Calculated properties

According to DFT-HSE06, Ge_{C} (site 4 of 6) in Zr2Ta2AlC3 (P3m1) (1 in 24) has an energy of substitution of 4.22 eV. According to DFT-PBEsol, N_{As} in Ga4PAs2Sb (P-4m2) (1 in 8) has an energy of substitution of 0.98 eV. At the MACE-MPA-0 (machine-learned potential) level, Zn_{Au} in Pd2NiAu (P4/mmm) (1 in 8) shows an energy of substitution of -0.93 eV. At the DFT-PBEsol level, Pt_{Zn} (6-fold site) in tetragonal Zn2TiO4 (1 in 8) shows an energy of substitution of 3.80 eV. According to DFT-PBEsol, Cr substituting for W in WAl5 (P6322) (1 in 6) has an energy of substitution of 0.44 eV. At the DFT-r2SCAN level, Ta_{W} (6-fold site) in HfW2 (P63/mmc) (1 in 24) shows an energy of substitution of 0.17 eV. At the PET-OMat-S (machine-learned potential) level, Bi substituting for Se in SrLaAsSe (R3m) (1 in 7) shows an energy of substitution of 3.17 eV. At the TM level, In_{Au} in Nb3AuN (R-3m) (1 in 7) (remark: doubtful: it includes the strain energy of another functional's geometry) shows an energy of substitution of 0.31 eV. At the MS-PBEl level, Li substituting for Al in PdAl2 (Fm-3m) (1 in 32) (remark: doubtful: it includes the strain energy of another functional's geometry) shows an energy of substitution of 0.93 eV. According to DFT-r2SCAN, In_{Mo} (site 3 of 3) in WMo3Se4Te4 (Pmm2) (1 in 6) (remark: doubtful: it includes the strain energy of another functional's geometry) has an energy of substitution of 3.58 eV. At the DFT-PBEsol level, Hg_{Zn} (next to 2 Ge and 1 Zn) in La2Zn3Ge (Pmm2) (1 in 12) shows an energy of substitution of -0.08 eV. At the MS-PBEl level, Cl substituting for S in Hf4SeS (P-6m2) (1 in 4) (remark: doubtful: it includes the strain energy of another functional's geometry) shows an energy of substitution of 2.04 eV. According to DFT-r2SCAN, Bi substituting for Al in fluorite-type PtAl2 (Fm-3m) (1 in 16) has an energy of substitution of 2.01 eV. At the DFT-r2SCAN level, Nb_{Ta} in TaVPd6 (P4/mmm) (1 in 4) shows an energy of substitution of 0.28 eV. According to SevenNet-0 (machine-learned potential), La_{Ba} in BaCaZnSe3 (Cmcm) (1 in 6) has an energy of substitution of -0.07 eV. At the DFT-r2SCAN level, As substituting for P in CaRuFeP2 (I-4m2) (1 in 10) shows an energy of substitution of 0.78 eV. At the DFT-HSE06 level, Pt_{In} in chalcopyrite AgInSe2 (I-42d) (1 in 8) (remark: doubtful: it includes the strain energy of another functional's geometry) shows an energy of substitution of 3.17 eV. According to MACE-MPA-0 (machine-learned potential), Cs_{Ba} (site 1 of 2) in KBa2TlI6 (R3) (1 in 8) has an energy of substitution of 1.88 eV. According to vdW-DF2, I_{Te} (site 3 of 4) in TaMo3S4Te4 (Pm) (1 in 8) (remark: doubtful: it includes the strain energy of another functional's geometry) has an energy of substitution of -0.39 eV. According to DFT (LDA), Ga_{Al} (13-fold site) in beta-Mn3Al9Si (1 in 18) (remark: doubtful: it includes the strain energy of another functional's geometry) has an energy of substitution of 0.31 eV. According to N12, Si_{Ga} (site 1 of 3) in Mg2CuGa8 (Cmmm) (1 in 24) (remark: doubtful: it includes the strain energy of another functional's geometry) has an energy of substitution of 0.51 eV. According to DFT-r2SCAN, Mn_{Fe} in Fe2Pd5 (P-1) (1 in 8) has an energy of substitution of -0.73 eV. At the DFT-r2SCAN level, Zr substituting for Hf in HfTa5C6 (P-3m1) (1 in 4) shows an energy of substitution of 0.15 eV. According to MACE-MPA-0 (machine-learned potential), Ga_{Ge} in KGeCl3 (P21/m) (1 in 6) has an energy of substitution of 0.13 eV.